With r2SCAN, we obtain for a Si dangling bond (backed by three C) near the interface of Al2O3 on 4H-SiC(0001) (0.8 Å into the 4H-SiC from interface 1, the Si face, (0001), of 4H-SiC against Al2O3, total charge +1, reaction: Si-H + H in a bond of the channel → bare Si + H2) (remark: one path at one site in one model; an end point may not be fully relaxed; more than one step, with one saddle converged; the same calculation in HSE06 missed its lab check) an energy of the transition state relative to the neutral dangling bond alone, H2 in the gas and a hole at the valence edge of 4H-SiC of -0.77 eV.